According to r²SCAN+rVV10, single iridium atom on free-standing graphene with a four-atom vacancy centred on one C with its three neighbours, its 6 edge atoms each bonded to one H (at its adsorption site) (remark: this method missed its lab check) has a distance from the sheet's mid-plane of 1.30 Å.
According to r²SCAN+rVV10, Fe adatom on free-standing 1H-MoSe2 monolayer with a Mo monovacancy (at its adsorption site) (remark: this method missed its lab check) has a distance from the sheet's mid-plane of 0.00 Å.
According to r²SCAN+rVV10, one Sc atom on free-standing pristine monolayer 1H-WSe2 (at the transition state for passing through) has a distance from the sheet's mid-plane of 2.07 Å, a Bader charge of Sc of 1.57 e, a Hirshfeld moment of Sc of 0.15 μB, a net spin moment of 1 μB, a shortest Sc-Se distance of 2.39 Å and a shortest Sc-W distance of 2.71 Å.
According to r²SCAN+rVV10, a pristine free-standing h-BN monolayer with one Se atom on its surface (saddle-point configuration for penetration) (remark: bonds of the sheet break open) has a distance from the sheet's mid-plane of 0.24 Å, a Bader charge of Se of -0.20 e, a magnetic moment in the PAW sphere of Se of 0.00 μB, a shortest distance from the guest Se to the sheet's N of 1.86 Å, a shortest distance from the guest Se to the sheet's B of 1.93 Å and a largest displacement of an atom of the sheet of 2.59 Å.
At the r²SCAN+rVV10 level, one Au adatom on free-standing monolayer 1H-MoS2 with a 21.8° pentagon/heptagon tilt grain boundary (Mo-Mo bonded) (transition-state structure for through-plane migration across the sheet) shows a distance from the sheet's mid-plane of 0.00 Å, a Bader charge of Au of -0.33 e, a Hirshfeld moment of Au of 0.13 μB, a net spin moment of 1 μB, a shortest Au-S distance of 2.48 Å and a shortest Au-Mo distance of 2.51 Å.
At the rev-vdW-DF2 level, one Co atom on free-standing monolayer 1H-NbS2 with two S vacancies, one in each face and as close as they can be (at the transition state for passing through) shows a distance from the sheet's mid-plane of 0.00 Å, a Bader charge of Co of -0.61 e, a Hirshfeld moment of Co of 0.00 μB, a net spin moment of 0 μB, a shortest Co-Nb distance of 2.26 Å and a deformation energy of the sheet of 0.52 eV.
At the r²SCAN+rVV10 level, one Li adatom on free-standing monolayer 1H-MoS2 with three vacant S columns around one ring (at its adsorption site) (remark: this method missed its lab check) shows a distance from the sheet's mid-plane of 2.50 Å.
At the r²SCAN+rVV10 level, Ir single atom on pristine 1T-phase HfSe2 monolayer, free-standing (at its adsorption site) (remark: this method missed its lab check) shows a distance from the sheet's mid-plane of 1.84 Å.
According to r²SCAN+rVV10, one Sn atom adsorbed on free-standing monolayer graphene with a pentagon-heptagon grain boundary of tilt angle 21.8° (transition-state structure for through-plane migration across the sheet) has a distance from the sheet's mid-plane of 0.02 Å, a Bader charge of Sn of 1.62 e, a shortest Sn-C distance of 1.95 Å and a deformation energy of the sheet of 12.11 eV.
At the r²SCAN+rVV10 level, single Ca adatom on suspended graphene with a 555-777 divacancy (3 pentagons, 3 heptagons) (at its adsorption site) (remark: this method missed its lab check) shows a distance from the sheet's mid-plane of 1.87 Å.
According to r²SCAN+rVV10, single bismuth atom on free-standing graphene with a four-atom vacancy centred on one C with its three neighbours, its 6 edge atoms each bonded to one H (at the global energy minimum) has a distance from the sheet's mid-plane of 1.88 Å, a Bader charge of Bi of 0.66 e, a Hirshfeld moment of Bi of 0.87 μB, a net spin moment of 1 μB and a shortest Bi-C distance of 2.27 Å.
At the r²SCAN+rVV10 level, Sb single atom on pristine 1T-phase HfS2 monolayer, free-standing (at its adsorption site) (remark: this method missed its lab check) shows a distance from the sheet's mid-plane of 3.17 Å.
According to r²SCAN+rVV10, one Na atom on free-standing single-layer 1H-MoS2 with 2 S vacancies at nearest separation across the two faces, at +2% (tensile) biaxial strain (at its adsorption site) (remark: this method missed its lab check) has a distance from the sheet's mid-plane of 2.83 Å.
According to r²SCAN+rVV10, V adatom on free-standing graphene with a H-passivated six-atom pore (one ring missing), one H on each of the 6 rim atoms (transition-state structure for through-plane migration across the sheet) has a distance from the sheet's mid-plane of 0.68 Å, a Bader charge of V of 1.27 e, a Hirshfeld moment of V of 2.47 μB, a net spin moment of 3 μB, a shortest V-H distance of 1.69 Å and a shortest V-C distance of 2.00 Å.
At the r²SCAN+rVV10 level, one Cu atom on suspended single-layer 1T-HfSe2 with a closest-spaced pair of V_Se, one per face (transition-state structure for through-plane migration across the sheet) shows a distance from the sheet's mid-plane of 0.40 Å, a Bader charge of Cu of -0.52 e, a shortest Cu-Hf distance of 2.57 Å and a deformation energy of the sheet of 0.10 eV.
At the r²SCAN+rVV10 level, one K atom on free-standing monolayer h-BN with a single B vacancy whose 3 rim atoms are replaced by O (where it lands) (remark: this method missed its lab check) shows a distance from the sheet's mid-plane of 2.43 Å.
At the rev-vdW-DF2 level, one Pt atom on suspended single-layer 1H-TaS2 with two vertically aligned S vacancies, one per face (at its adsorption site) (remark: the same calculation in r2SCAN+rVV10 missed its lab check) shows a distance from the sheet's mid-plane of 1.20 Å.
According to r²SCAN+rVV10, one W atom on suspended single-layer 1H-WSe2 with two vertically aligned Se vacancies, one per face (transition-state structure for through-plane migration across the sheet) has a distance from the sheet's mid-plane of 0.46 Å, a Bader charge of W of 0.23 e, a Hirshfeld moment of W of 1.31 μB, a net spin moment of 2 μB, a shortest W-W distance of 2.43 Å and a shortest W-Se distance of 2.71 Å.
According to r²SCAN+rVV10, a lone bismuth (Bi) atom on free-standing monolayer h-BN with a six-atom vacancy cluster forming one ring (at its adsorption site) (remark: this method missed its lab check) has a distance from the sheet's mid-plane of 0.04 Å.
At the r²SCAN+rVV10 level, one Ga atom on free-standing graphene with a six-atom hole (one ring) whose 6 rim atoms each carry one H (at the transition state for passing through) shows a distance from the sheet's mid-plane of 0.26 Å, a Bader charge of Ga of 0.53 e, a Hirshfeld moment of Ga of 0.18 μB, a net spin moment of 1 μB, a shortest Ga-C distance of 2.11 Å and a deformation energy of the sheet of 2.01 eV.
At the r²SCAN+rVV10 level, Na (single atom) / free-standing 1L h-BN with tetravacancy (1 N + 3 adjacent atoms missing) (at its adsorption site) (remark: this method missed its lab check) shows a distance from the sheet's mid-plane of 0.60 Å.
At the r²SCAN+rVV10 level, a lone manganese (Mn) atom on free-standing monolayer h-BN with a six-atom vacancy cluster forming one ring (at its adsorption site) (remark: this method missed its lab check) shows a distance from the sheet's mid-plane of 0.00 Å.
According to r²SCAN+rVV10, one Zn atom on suspended single-layer 1H-MoS2 with two vertically aligned S vacancies, one per face (transition-state structure for through-plane migration across the sheet) has a distance from the sheet's mid-plane of 0.00 Å, a Bader charge of Zn of 0.03 e, a Hirshfeld moment of Zn of 0.02 μB, a net spin moment of 0 μB, a shortest Zn-Mo distance of 2.38 Å and a deformation energy of the sheet of 4.60 eV.
According to r²SCAN+rVV10, one antimony atom on an unsupported, defect-free monolayer of 1H-MoTe2 (transition-state structure for through-plane migration across the sheet) has a distance from the sheet's mid-plane of 1.24 Å, a Bader charge of Sb of 0.18 e, a Hirshfeld moment of Sb of 0.14 μB, a net spin moment of 1 μB, a shortest Sb-Mo distance of 2.56 Å and a shortest Sb-Te distance of 2.66 Å.